According to r2SCAN, RuOs (space group Pmma) has an enthalpy of formation of -0.01 eV/atom.
At the r2SCAN level, the Be2GeN2(110) surface (space group Cmc2_1) shows a surface energy γ of 1.33 J/m².
According to r2SCAN, the ScSbO4(101) surface (space group I-4m2) (remark: may be polar) has a surface energy γ of 1.22 J/m².
According to r²SCAN+rVV10, the MgBe4S5(120) surface (space group I-4) has an ionization potential of 6.68 eV.